Simulation summary

We ran r2SCAN meta-GGA on KAlC [P63/mmc] and found that its formation energy is 0.22 eV/atom.